Computed values

Calculations on gaseous MoCp(OH) (name: (cyclopentadienyl)(hydroxo)molybdenum) with r2SCAN-D4//ωB97X-D3(BJ) (remark: not checked against measurements) yield a vertical ionization energy of 6.21 eV, an adiabatic ionization energy of 6.05 eV, a vertical electron affinity (VEA) of 0.21 eV, an adiabatic electron affinity of 0.26 eV and a vertical detachment energy (VDE) of the anion of 0.25 eV.

Calculations on gaseous Sr(C5Me5) (name: (pentamethylcyclopentadienyl)strontium) with r2SCAN-D4//ωB97X-D3(BJ) (remark: not checked against measurements) yield a vertical ionization energy of 4.67 eV, an adiabatic ionization energy of 4.61 eV, a vertical electron affinity (VEA) of 0.59 eV, an adiabatic electron affinity of 0.67 eV and a vertical detachment energy (VDE) of the anion of 0.69 eV.

Calculations on gaseous CF3COF (name: trifluoroacetyl fluoride) with CCSD(T)//ωB97X-D3(BJ) yield a vertical ionization energy of 13.10 eV, an adiabatic ionization energy of 12.40 eV and an adiabatic electron affinity of 0.45 eV.

With CCSD(T)//ωB97X-D3(BJ), we obtain for gaseous NI3 (name: nitrogen triiodide) a vertical ionization energy of 8.72 eV.

Calculations on gaseous tBuSH (name: tert-butanethiol) with r2SCAN-D4//ωB97X-D3(BJ) (remark: this method's mean absolute error is over its lab check's limit) yield a vertical ionization energy of 8.84 eV.

Calculations on gaseous ZnMePh (name: methyl(phenyl)zinc) with PBE0-D3(BJ)//ωB97X-D3(BJ) (remark: not checked against measurements) yield a vertical ionization energy of 8.82 eV and an adiabatic ionization energy of 8.41 eV.

With ωB97M-V//ωB97X-D3(BJ), we obtain for gaseous Ru(cod)(CO)2 (name: dicarbonyl(1,5-cyclooctadiene)ruthenium) (remark: not checked against measurements) a vertical ionization energy of 7.29 eV, an adiabatic ionization energy of 6.21 eV, a vertical electron affinity (VEA) of 0.75 eV, an adiabatic electron affinity of 1.06 eV and a vertical detachment energy (VDE) of the anion of 1.53 eV.

With B2GP-PLYP-D3(BJ)//ωB97X-D3(BJ), we obtain for gaseous CClBr2I (name: dibromochloroiodomethane) a vertical ionization energy of 9.61 eV.

Calculations on gaseous SnMe3(GeH3) (name: (germyl)trimethyltin) with ωB97M-V//ωB97X-D3(BJ) (remark: not checked against measurements) yield a vertical ionization energy of 9.13 eV and an adiabatic ionization energy of 8.24 eV.

With CCSD(T)//ωB97X-D3(BJ), we obtain for gaseous In(NMe2)2 (name: bis(dimethylamido)indium) (remark: not checked against measurements) a vertical ionization energy of 7.04 eV, a vertical electron affinity (VEA) of 1.61 eV, an adiabatic electron affinity of 2.05 eV and a vertical detachment energy (VDE) of the anion of 2.29 eV.

With PBE0-D3(BJ)//ωB97X-D3(BJ), we obtain for gaseous IrCp(C2Me2) (name: (2-butyne)(cyclopentadienyl)iridium) (remark: not checked against measurements) a vertical ionization energy of 7.49 eV, an adiabatic ionization energy of 7.09 eV, an adiabatic electron affinity of -0.06 eV and a vertical detachment energy (VDE) of the anion of 0.21 eV.

With ωB97M-V//ωB97X-D3(BJ), we obtain for gaseous TaCl5(NMe3) (name: pentachloro(trimethylamine)tantalum) (remark: not checked against measurements) a vertical ionization energy of 10.55 eV, an adiabatic ionization energy (AIE) with the cation as a loose complex of fragments of 8.44 eV, a vertical electron affinity (VEA) of 2.13 eV, an adiabatic electron affinity of 2.47 eV and a vertical detachment energy (VDE) of the anion of 2.73 eV.